Simulation summary

[r2SCAN+rVV10] amorphous Hf58Sr31Ta11 oxide (remark: a learned potential made the glass; this method failed its lab check; its conductivities tend to be low): diffuson thermal conductivity (Allen-Feldman) at 300 K = 0.707 W/m-K, thermal diffusivity D at T = 300 K = 0.306 mm²/s
[r2SCAN+rVV10] amorphous Si70Y30 oxynitride with 31% N (remark: a learned potential made the glass; this method failed its lab check; its conductivities tend to be low): diffuson thermal conductivity (Allen-Feldman) at 300 K = 0.831 W/m-K, thermal diffusivity D at T = 300 K = 0.405 mm²/s
[r2SCAN+rVV10] amorphous Hf95Si5 oxynitride with 50% N (remark: a learned potential made the glass; this method failed its lab check; its conductivities tend to be low): diffuson thermal conductivity (Allen-Feldman) at 300 K = 0.835 W/m-K, thermal diffusivity D at T = 300 K = 0.337 mm²/s
[r2SCAN+rVV10] glassy SbS (atomic ratio Sb:S = 46:54) (remark: a learned potential made the glass; this method failed its lab check; its conductivities tend to be low): diffuson thermal conductivity (Allen-Feldman) at 300 K = 0.190 W/m-K, thermal diffusivity D at T = 300 K = 0.140 mm²/s